Simulation summary

At the DFT-HSE06 level, interstitial C near the interface of nitrided SiO2 on the polar faces of 4H-SiC (0.6 Å into the amorphous SiO2 from interface 2, the C face, (000-1), of 4H-SiC against nitrided SiO2, bonded to 1 N + 1 O + 1 Si at charge +2, bonded to 1 N + 1 O + 2 Si at charge -2) (remark: one site in one model; one charge is only metastable; includes a wider rearrangement of the stack; this method missed its lab check) shows a (+2/0) charge transition level above the VBM of 4H-SiC of -0.16 eV, a +2/0 transition level below the CBM of 4H-SiC of 3.30 eV, a (+2/0) charge transition level above the a-SiO$_2$ VBM of 2.11 eV, an E$_c$ − E(+2/0), amorphous SiO$_2$ of 5.36 eV, a (-1/-2) charge transition level above the VBM of 4H-SiC of 3.58 eV and a -1/-2 transition level below the CBM of 4H-SiC of -0.45 eV.